Calculated properties

We ran PBEsol on a potassium-on-cerium substitution (K_Ce) in ceria (cerium(IV) oxide) (#225) (substitution level 1/8) and found that its substitutional energy is 12.3 eV.

When a hafnium-on-tantalum substitution (Hf_Ta) (site 3 of 3) in Ru₃Ta₅ (#123) (substitution level 1/20) is calculated with BEEF-vdW (remark: doubtful: it includes the strain energy of another functional's geometry), the substitutional energy is -0.6 eV.

We ran r2SCAN on Fr2N2Br (C2/m) and found that its smallest interatomic separation is 1.166 angstrom.

When a zinc-on-manganese substitution (Zn_Mn) in AlHfMn₄ (#216) (substitution level 1/16) is calculated with r2SCAN (remark: doubtful: the cells may be in different spin or electronic states, so their differences needn't come from the stated change), the substitutional energy is -1.4 eV.

We ran r2SCAN on MgNiSc (#63) and found that its lattice parameter a is 3.370 angstrom, its b-axis lattice constant is 17.62 angstrom, its lattice parameter c is 3.759 angstrom, its volumetric mass density is 3.808 g cm⁻³, its nearest-neighbor distance averaged over all atoms is 2.589 angstrom and its smallest interatomic separation is 2.438 angstrom.

When an arsenic-on-magnesium substitution (As_Mg) in calcium titanate-type magnesium aluminum oxide (substitution level 1/6) is calculated with B1WC, the calculated largest energy gap near the Fermi level is 2.867 eV, the calculated HOMO-LUMO gap is 1.977 eV, the net μ_spin per cell is 1 Bohr magnetons and the maximum site-projected spin moment is 0.458 Bohr magnetons.

We ran AM05 on the (100) surface of Ta2Co2Al (P4/mbm) (13.6 Å film) (remark: doubtful: it includes the strain energy of another functional's geometry) and found that its specific surface energy is 3.1 J/m2.

We ran PBEsol on neutral ruthenium on the rhodium site (Ru_Rh) in RhRu₂Ta (#123) (pure-element reservoirs, 32-atom supercell) and found that its E_f is 0.6 eV.